First-principles data

Task: estimate the rev-vdW-DF2//r²SCAN+rVV10 result for the reaction [C6H6N]* + InMe3 → Me* + [C6H6N]InMe2 (InMe3 = trimethylindium) at a full inhibitor layer of aniline (bound by aniline + OH* → C6H6N* + H2O; 4.2 per nm²), less one molecule per cell, on amorphous HfO2 with 6.7 OH per 100 Å² of surface (1.19 nm² cell) (remark: not checked against measurements; from a constrained structure, not a true saddle; one patch of a glass that a learned potential made; the products lie above the transition state).
Answer: apparent barrier (transition state vs. separated reactants) 0.44 eV

Task: estimate the optB88-vdW//r²SCAN+rVV10 result for the reaction Ru(tmm)(CO)3 → Ru(tmm)(CO)3* (between the inhibitors; Ru(tmm)(CO)3 = tricarbonyl(trimethylenemethane)ruthenium) at a full inhibitor layer of (tert-butyl)(dimethylamino)dimethylsilane (bound by SiMe2(tBu)(NMe2) → SiC8H20N* + ½ H2; 1.9 per nm²) on bare ruthenium(0001) (1.57 nm² cell) (remark: not checked against measurements; the inhibitors move aside, over an unknown barrier; the top may be a constrained point on the way into the layer).
Answer: apparent barrier (transition state vs. separated reactants) 0.56 eV and activation energy from the adsorbed state 1.34 eV